First-principles data

crystal, symmetry, case, functional, result
Fe5Co, #189, -, DFT-PBEsol, density of states within about 0.4 eV of the Fermi energy 1.366 states/eV per atom; maximum phonon frequency at Γ (simulation cell) 349.1 cm⁻¹; mixing energy relative to Co and Fe in the P63/mmc structure 20.65 meV/atom
Ta2NbCo6Cu3, #71, -, DFT-r2SCAN, density of states within about 0.4 eV of the Fermi energy 0.465 states/eV per atom; GH 73.80 GPa; E_VRH 200.6 GPa; maximum phonon frequency at Γ (simulation cell) 269.1 cm⁻¹; mixing energy relative to NbCo2Cu and TaCo2Cu in the Fm-3m structure 0.204 meV/atom; Poisson's ratio (Voigt–Reuss–Hill average) 0.359
V4Fe3Co3Al2, #139, -, PBEsol+SOC, density of states within about 0.4 eV of the Fermi energy 1.029 states/eV per atom; largest atomic spin magnetic moment 1.205 Bohr magnetons; maximum absolute local orbital moment 0.041 Bohr magnetons
Sc4Au6CuAg, I4mm, -, optB88-vdW, density of states within about 0.4 eV of the Fermi energy 0.367 states/eV per atom
ZrGe, #11, -, DFT-HSE06, density of states within about 0.4 eV of the Fermi energy 0.296 states/eV per atom
Zr3Co6Al2In, #71, -, DFT-r2SCAN, density of states within about 0.4 eV of the Fermi energy 0.514 states/eV per atom; spin polarisation of the electronic states near the Fermi level 33.11 %; maximum phonon frequency at Γ (simulation cell) 315.4 cm⁻¹; largest atomic spin magnetic moment 0.821 Bohr magnetons; mixing energy relative to ZrCo2Al and ZrCo2In in the Fm-3m structure 4.441 meV/atom
Hf6Al3CN2, C2/m, -, WC, density of states within about 0.4 eV of the Fermi energy 0.321 states/eV per atom
SnP, #8, -, r²SCAN+rVV10, density of states within about 0.4 eV of the Fermi energy 0.073 states/eV per atom
Ca7LaZn2, #38, -, DFT-r2SCAN, density of states within about 0.4 eV of the Fermi energy 1.117 states/eV per atom; maximum phonon frequency at Γ (simulation cell) 185.2 cm⁻¹; mixing energy relative to Ca4Zn and La4Zn in the I4/mmm structure 49.32 meV/atom
Nb4TaTi3Si4, #12, -, DFT-r2SCAN, density of states within about 0.4 eV of the Fermi energy 0.566 states/eV per atom; maximum phonon frequency at Γ (simulation cell) 423.3 cm⁻¹
Co2NiAl3, #123, -, BLYP, density of states within about 0.4 eV of the Fermi energy 0.533 states/eV per atom
HfGeSe4, #88, "under uniaxial strain of +2.4% in the [100] direction, other dimensions fixed", r²SCAN+D3(BJ), density of states within about 0.4 eV of the Fermi energy 0.261 states/eV per atom